We ran r2SCAN+D3(BJ) on LaClAt2 (R3m) and found that its hole eff. mass (directional harmonic avg.) is 0.534 m₀, its arithmetic mean of the Voigt and Reuss shear moduli is 7.41 GPa, its aggregate Young's modulus Y (VRH) is 19.83 GPa, its stiffness matrix element C11 is 50.08 GPa and its stiffness matrix element C12 is 35.71 GPa. When Np (P4/nmm, no. 129) ((001) biaxial strain, ε = +2.4%) is calculated with r2SCAN meta-GGA (remark: without LO-TO splitting), the highest optical phonon frequency at Γ is 132 1/cm. When KNaZn₃O₄ (Cm, no. 8) (biaxially strained by +2.25% in the (001) plane, cell otherwise fixed) is calculated with DFT (PBEsol), the electron effective mass m* is 0.24 m₀. When CaO2 (I4/mmm) is measured, the formation enthalpy is -2.277 eV/atom. When CaO₂ (I4₁/amd, no. 141) is calculated with MACE-MPA-0 (machine-learned potential), the formation enthalpy is -1.5 eV atom⁻¹. When RaMgPH (P3m1) is calculated with SCAN+rVV10, the electron effective mass m* is 0.37 m₀. We ran HSE06 hybrid DFT on Sc₃SiS₂ (Immm, no. 71) ((001) biaxial strain, ε = -1%) and found that its average volume per atom is 18 Å³ per atom. When Li₃MoO₃Br₃ (R3, no. 146) is calculated with r2SCAN meta-GGA, the average volume per atom is 17 Å³ per atom. When Ta₅AlC₂ (P6̄m2, no. 187) is calculated with r2SCAN meta-GGA, the average volume per atom is 15 Å³ per atom.